short-circuited W(110)/Hf0.5Zr0.5O2(001)/W(110) capacitor with a polar Pca2_1 film, 8 cation planes thick, ordered alloy, bcc W strained to fit the film, abrupt single-domain model, polarization counted from cubic fluorite, with V in place of all the outermost cations and 1/2 O added for each outermost cation at its top interface, polarized away from the top interface by PBEsol on r2SCAN+rVV10 geometries (remark: the same calculation in HSE06 missed its lab check; sensitive to spin) => n-type Schottky barrier with polarisation pointing away from the interface 1.75 eV, electron injection barrier at the electrode to which the polarization points 1.73 eV, depth of the valence-band maximum below the electrode Fermi level (P away from the interface) 2.33 eV, hole barrier height for polarization directed toward the interface 2.35 eV
a shorted capacitor of polar (Pca21) Hf0.5Zr0.5O2 (001) between RuAl(110) electrodes, 8 cation planes thick, ordered alloy, CsCl-type RuAl strained to fit the film, abrupt single-domain model, polarization counted from cubic fluorite, with 1 O removed for each outermost cation at its top interface, polarized toward the top interface by RPBE on r2SCAN+rVV10 geometries (remark: the same calculation in HSE06 missed its lab check; a band edge may be pinned at the Fermi level) => n-type Schottky barrier with polarisation pointing away from the interface 1.25 eV, electron injection barrier at the electrode to which the polarization points 0.29 eV, depth of the valence-band maximum below the electrode Fermi level (P away from the interface) 2.87 eV, hole barrier height for polarization directed toward the interface 3.82 eV
tetragonal BaTiO3(001) thin film (space group P4mm) with platinum (001) top and bottom electrodes shorted together, 17 cation planes thick, ending in BaO, fcc Pt strained to fit the film, abrupt single-domain model, with Sr in place of all the outermost cations at its top interface, polarized away from the top interface by TASK on r2SCAN+rVV10 geometries (remark: the same calculation in HSE06 missed its lab check) => n-type Schottky barrier with polarisation pointing away from the interface 1.09 eV, electron injection barrier at the electrode to which the polarization points 1.39 eV, depth of the valence-band maximum below the electrode Fermi level (P away from the interface) 1.54 eV, hole barrier height for polarization directed toward the interface 1.23 eV
FE PbZr0.5Ti0.5O3 (tetragonal, P4mm, (001) orientation) between the Ni-terminated faces of two NiAl(001) electrodes shorted together, 16 cation planes thick, ending in (Zr,Ti)O2 below and PbO above, ordered alloy, CsCl-type NiAl strained to fit the film, abrupt single-domain model, polarized toward the top interface by spin-polarized r2SCAN+rVV10 on geometries relaxed without spin (remark: the same calculation in HSE06 missed its lab check) => n-type Schottky barrier with polarisation pointing away from the interface 1.40 eV, electron injection barrier at the electrode to which the polarization points 0.72 eV, depth of the valence-band maximum below the electrode Fermi level (P away from the interface) 1.42 eV, hole barrier height for polarization directed toward the interface 2.09 eV
wurtzite-phase Al0.67Sc0.33N (0001) layer between two grounded Ti-terminated TiN (111) contacts, 8 cation planes thick, ordered alloy with zigzag chains of the rarer cation, rock-salt TiN strained to fit the film, abrupt single-domain model, with Al in place of all the outermost cations at its top interface, polarized away from the top interface by HSE06 band edges on the r2SCAN+rVV10 line-up (remark: this method missed its lab check; the electrode is strained by up to 5.6%) => n-type Schottky barrier with polarisation pointing away from the interface 1.05 eV, electron injection barrier at the electrode to which the polarization points 2.15 eV, depth of the valence-band maximum below the electrode Fermi level (P away from the interface) 3.36 eV, hole barrier height for polarization directed toward the interface 2.26 eV
a shorted capacitor of tetragonal (P4mm) PbZr0.5Ti0.5O3 (001) between TiC(001) electrodes, 16 cation planes thick, ending in (Zr,Ti)O2 below and PbO above, ordered alloy, rock-salt TiC strained to fit the film, abrupt single-domain model, polarized away from the top interface by RPBE on r2SCAN+rVV10 geometries (remark: the same calculation in HSE06 missed its lab check; the electrode is strained by up to 7.7%; carriers spilled into the film in r2SCAN+rVV10, so barriers and fields reflect a pinned band edge, not the interface) => n-type Schottky barrier with polarisation pointing away from the interface 1.37 eV, electron injection barrier at the electrode to which the polarization points -0.11 eV, depth of the valence-band maximum below the electrode Fermi level (P away from the interface) 1.15 eV, hole barrier height for polarization directed toward the interface 2.62 eV
short-circuited capacitor of tetragonal P4mm BaTiO3 (001) between a SrO-terminated SrRuO3(001) bottom electrode and a SrO-terminated SrVO3(001) top electrode, 17 cation planes thick, ending in TiO2, cubic perovskite SrRuO3 and cubic perovskite SrVO3 strained to fit the film, abrupt single-domain model, polarized away from the top interface by r2SCAN+rVV10 (remark: the same calculation in HSE06 missed its lab check; sensitive to spin; a band edge is near the Fermi level in r2SCAN+rVV10, so carriers may spill into the film) => n-type Schottky barrier with polarisation pointing away from the interface 0.55 eV, electron injection barrier at the electrode to which the polarization points 0.20 eV, depth of the valence-band maximum below the electrode Fermi level (P away from the interface) 1.67 eV, hole barrier height for polarization directed toward the interface 2.02 eV
short-circuited W(110)/ZrO2(001)/W(110) capacitor with a polar Pca2_1 film, 8 cation planes thick, bcc W strained to fit the film, abrupt single-domain model, polarization counted from cubic fluorite, with 1/2 O removed for each outermost cation at its top interface, polarized away from the top interface by RPBE on r2SCAN+rVV10 geometries (remark: the same calculation in HSE06 missed its lab check) => n-type Schottky barrier with polarisation pointing away from the interface 1.20 eV, electron injection barrier at the electrode to which the polarization points 1.68 eV, depth of the valence-band maximum below the electrode Fermi level (P away from the interface) 2.75 eV, hole barrier height for polarization directed toward the interface 2.27 eV